Simulation summary

* Al2CuCoRh2Ti2 in P-4m2, Ir substituting for Co (Ir_Co), substituted fraction x = 1/4: r2SCAN meta-GGA density of electronic states g(E) within roughly 0.4 eV on either side of the Fermi level 0.446 states/eV per atom, spin polarisation in the vicinity of the Fermi level 25.68 %, total magnetic moment per cell 5.188 μB, max. atomic spin moment ms 1.627 μB
* In2FeY6 in P-62m: HSE06 hybrid DFT density of electronic states g(E) within roughly 0.4 eV on either side of the Fermi level 0.647 states/eV per atom, spin polarisation in the vicinity of the Fermi level 17.06 %, max. atomic spin moment ms 2.733 μB
* Hf5RuRh4, (110) film, about 9 Å thick, with Ni for the outermost Rh: vdW-DF2 vacuum work function 3.5 eV
* RuTa3 in Fm-3m, Ag substituting for Ru (Ag_Ru), substituted fraction x = 1/8: DFT (PBEsol) (remark: doubtful) energy of substitution 2.3 eV